Calculated properties

Task: estimate the a mean-field microkinetic model on r2SCAN+rVV10//rev-vdW-DF2 (worse than guessing on published processes) result for Mo growth on Mo(110) by thermal ALD, half-cycle A: MoO₂I₂, half-cycle B: Si₂H₆ (doses: 10 Pa for 2 s then 100 Pa for 10 s, with 5 s purges) (remark: this model missed its lab check; some by-products' volatility is assumed; saturation is unsure, as dense layers rebuild the surface; no growth of Mo, with solid SiO2 favoured; that may be false, as this functional puts deposition too far uphill).
Answer: net growth per cycle (GPC) of Mo at 100 °C 0.00 atoms/nm², net growth per cycle (GPC) of Mo at 200 °C 0.00 atoms/nm², net growth per cycle (GPC) of Mo at 300 °C 0.00 atoms/nm² and net growth per cycle (GPC) of Mo at 400 °C 0.00 atoms/nm²